Calculations on InGaHfF6 in C2 with HSE06 hybrid DFT yield a calculated minimum vertical gap between the valence and conduction bands of 4.97 eV, a calculated E_g (with SOC) of 4.46 eV and a calculated spin-orbit-corrected direct band-gap energy of 4.93 eV. With HSE06 hybrid DFT, we obtain for Tutton salt Rb₂Cu(SO₄)₂·6H₂O a calculated minimum vertical gap between the valence and conduction bands of 4.55 eV. Calculations on PdOsZr₂Sb₂ in I-42d, no. 122 with HSE06 hybrid DFT yield a calculated minimum vertical gap between the valence and conduction bands of 1.52 eV, a calculated E_g (with SOC) of 1.19 eV and a calculated spin-orbit-corrected direct band-gap energy of 1.44 eV. With HSE06 hybrid DFT, we obtain for Al₂GaRbBr₈ in R-3, no. 148 a calculated minimum vertical gap between the valence and conduction bands of 4.75 eV and a calculated E_g (with SOC) of 4.60 eV. Calculations on CdZnTe2 in Cm with HSE06 hybrid DFT yield a calculated minimum vertical gap between the valence and conduction bands of 1.84 eV, a calculated E_g (with SOC) of 1.55 eV and a calculated spin-orbit-corrected direct band-gap energy of 1.55 eV. Calculations on Ca7SiN6 in Pbcn with HSE06 hybrid DFT yield a calculated minimum vertical gap between the valence and conduction bands of 2.88 eV and a calculated E_g (with SOC) of 2.88 eV. With HSE06 hybrid DFT, we obtain for Er2Sn2O7 in Fd-3m (remark: 4f levels left out) a calculated minimum vertical gap between the valence and conduction bands of 4.52 eV, a calculated E_g (with SOC) of 4.50 eV and a calculated spin-orbit-corrected direct band-gap energy of 4.50 eV. With r2SCAN+U, we obtain for Li3MnV(PO4)3 in P-1 a calculated minimum vertical gap between the valence and conduction bands of 0.89 eV.